Computed values

Crystal & Space group & Case & Method & Volume [Å³ per atom] \\
\hline
GeSiCSn & Cc & at 10 GPa & HISS & 16 \\